alpha-quartz SiO2 in #152
functional: r2SCAN+D4
ΔE relative to P41212: -14.41 meV atom⁻¹